HSE06 on r2SCAN geometries run on amorphous InGaZnO4, O atom (of a hydroxyl; neighbours Ga at 1.90 Å (which has 4 O), In at 2.25 Å (6 O); H at 0.988 Å; 0.99 Å from the defect) at interstitial H (charge -1; as a hydroxyl; nearest metals Ga at 2.4 Å, In at 2.6 Å, Ga at 2.7 Å, Zn at 2.8 Å and In at 3.3 Å) (remark: such values missed their lab check; a learned potential made the glass; it may ionize in a larger cell; metals trap two of the electrons, and in HSE06 such forms are almost never as stable as charge +1) finished: oxygen-17 quadrupolar coupling C_Q = 6.53 MHz, EFG asymmetry parameter η = 0.72
HSE06 on r2SCAN geometries run on amorphous In-Ga-Zn oxide (In:Ga:Zn = 5:1:6), O atom (bonded to 4 Zn at 1.95 to 2.03 Å), defect-free, quenched sample 1 (remark: such values missed their lab check; a learned potential made the glass) finished: oxygen-17 quadrupolar coupling C_Q = -3.92 MHz
HSE06 on r2SCAN geometries run on In-Ga-O in the amorphous phase (In:Ga at. ratio 1:5), O atom (bonded to 2 In and 2 Ga at 1.97 to 2.22 Å), quenched, defect-free, sample ID 2 (remark: such values missed their lab check; a learned potential made the glass) finished: oxygen-17 quadrupolar coupling C_Q = 1.87 MHz
r²SCAN run on In-Ga-Zn oxide (amorphous, 3:1:2 metal atomic ratio), O atom (bonded to 3 In and 1 Zn; 2.53 Å from the defect) at interstitial H (charge -1; as a hydroxyl; nearest metals In at 2.6 Å, In at 2.7 Å, In at 3.0 Å, In at 3.0 Å and In at 3.1 Å) (remark: such values missed their lab check; a learned potential made the glass; the structure isn't a minimum in HSE06; it may ionize in a larger cell; metals trap two of the electrons, and in HSE06 such forms are almost never as stable as charge +1; includes a lasting rearrangement of the glass) finished: oxygen-17 quadrupolar coupling C_Q = -1.51 MHz, EFG asymmetry parameter η = 0.51
HSE06 on r2SCAN geometries run on In-Ga-Zn oxide (amorphous, 4:1:1 metal atomic ratio), O atom (bonded to 3 In and 1 Zn; 2.82 Å from the defect) at interstitial H (charge -1; as a hydroxyl; nearest metals In at 2.4 Å, Zn at 2.5 Å, In at 2.5 Å, In at 2.8 Å and In at 2.9 Å) (remark: such values missed their lab check; a learned potential made the glass; metals trap two of the electrons, and in HSE06 such forms are almost never as stable as charge +1; includes a lasting rearrangement of the glass) finished: oxygen-17 quadrupolar coupling C_Q = 2.20 MHz
HSE06 on r2SCAN geometries run on In-Ga-Zn oxide (amorphous, 1:3:2 metal atomic ratio), O atom (bonded to 1 In and 3 Zn; 3.47 Å from the defect) at interstitial H (charge -1; as a hydroxyl; nearest metals Ga at 2.4 Å, Zn at 2.5 Å, In at 3.1 Å, Ga at 3.4 Å and Zn at 3.7 Å) (remark: such values missed their lab check; a learned potential made the glass; it may ionize in a larger cell; metals trap two of the electrons, and in HSE06 such forms are almost never as stable as charge +1) finished: oxygen-17 quadrupolar coupling C_Q = -3.00 MHz
HSE06 on r2SCAN geometries run on In-Ga-Zn oxide (amorphous, 1:1:4 metal atomic ratio), O atom (bonded to 1 In and 2 Zn; 3.24 Å from the defect) at an O vacancy (charge +2; the missing O was bonded to 1 In, 1 Ga and 1 Zn; nearest metals In at 2.2 Å, Zn at 2.3 Å, Ga at 2.8 Å, Zn at 3.1 Å and Zn at 3.4 Å) (remark: such values missed their lab check; a learned potential made the glass) finished: oxygen-17 quadrupolar coupling C_Q = 4.54 MHz
LAK on r2SCAN geometries run on In-Zn-O in the amorphous phase (In:Zn at. ratio 1:2), O atom (bonded to 1 In and 3 Zn at 1.99 to 2.20 Å) (the higher in coupling of 2 such), quenched, defect-free, sample ID 1 (remark: such values missed their lab check; a learned potential made the glass; the sign means little, as η is near 1) finished: oxygen-17 quadrupolar coupling C_Q = -2.47 MHz
r²SCAN run on In-Zn-O in the amorphous phase (In:Zn at. ratio 1:3), O atom (bonded to 3 In and 1 Zn at 1.96 to 2.62 Å), quenched, defect-free, sample ID 2 (remark: such values missed their lab check; a learned potential made the glass) finished: oxygen-17 quadrupolar coupling C_Q = 1.58 MHz, EFG asymmetry parameter η = 0.69
LAK on r2SCAN geometries run on amorphous Ga-Zn oxide (Ga:Zn = 1:5), O atom (bonded to 4 Zn; 2.87 Å from the defect) (the higher in coupling of 2 such) at an O vacancy holding two H (charge +2; as one H on metal and a hydroxyl; the missing O was bonded to 2 Ga and 1 Zn; nearest metals Ga at 1.4 Å, Zn at 1.9 Å, Ga at 2.3 Å, Zn at 3.6 Å and Zn at 3.6 Å) (remark: such values missed their lab check; a learned potential made the glass; includes a lasting rearrangement of the glass) finished: oxygen-17 quadrupolar coupling C_Q = 1.72 MHz
HSE06 on r2SCAN geometries run on In-Ga-O in the amorphous phase (In:Ga at. ratio 1:2), O atom (bonded to 1 In and 2 Ga at 1.81 to 2.21 Å), quenched, defect-free, sample ID 2 (remark: such values missed their lab check; a learned potential made the glass; the sign means little, as η is near 1) finished: oxygen-17 quadrupolar coupling C_Q = -4.78 MHz
r²SCAN run on In-Ga-Zn oxide (amorphous, 1:2:1 metal atomic ratio), O atom (bonded to 1 In and 3 Zn; 3.11 Å from the defect) at interstitial H (charge -1; as H on metal; nearest metals Zn at 1.7 Å, In at 2.0 Å, In at 2.6 Å, Zn at 3.0 Å and Ga at 3.1 Å) (remark: such values missed their lab check; a learned potential made the glass; usually not the lowest form at this charge) finished: oxygen-17 quadrupolar coupling C_Q = -1.74 MHz, EFG asymmetry parameter η = 0.23